Computed values

When CaAl2C2(110) [P2/m] (5.0 Å thick layer) is calculated with PET-MAD-S 1.6 (machine-learned potential), the surface energy is 0.36 J/m².

We ran PBE+D3 on InAlN2(11-20) [P3m1] (5.0 Å thick layer) (remark: doubtful: it includes the strain energy of another functional's geometry) and found that its surface energy is 1.70 J/m².